{"formula": "wurtzite gallium nitride", "case": "calcium at the gallium position next to beryllium at the gallium position, charge -1, spin 1/2, about C1 symmetry, nucleus: Ga with 4 N at 1.91 to 1.98 Å, 1.98 Å from the atom with the most spin", "xc": "r2SCAN on HSE06 geometries", "remark": "the isotropic part lacks core polarization; in a test radical the isotropic part was over 25% off the all-electron value", "A_iso(⁶⁹Ga) [MHz]": -86.5, "dipolar hyperfine coupling T(⁶⁹Ga) (A∥ = A_iso + 2T) [MHz]": -2.89}